At the PBEsol on rescaled r2SCAN geometries level, an added carbon atom in amorphous Ta<sub>75</sub>Si<sub>25</sub> (in one cell, at the highest saddle of the easiest endless path, with nearby atoms Ta 2.02, Ta 2.05, Ta 2.11, Ta 2.30, Ta 2.33 Å away, without zero-point energy) (remark: not checked against measurements; for H in metallic glasses such barriers are mostly above the measured ones; a learned potential made the glass) shows an activation energy of permeation (per atom, from diamond) of 0.71 eV.

At the PBEsol on rescaled r2SCAN geometries level, an extra B atom in amorphous W2N (in one cell, at the highest saddle of the easiest endless path, with nearby atoms W 2.05, W 2.12, W 2.14, W 2.17, W 2.21 Å away, without zero-point energy) (remark: not checked against measurements; for H in metallic glasses such barriers are mostly above the measured ones; a learned potential made the glass) shows an activation energy of permeation (per atom, from α-rhombohedral B) of 1.27 eV and an activation energy of diffusion of 3.35 eV.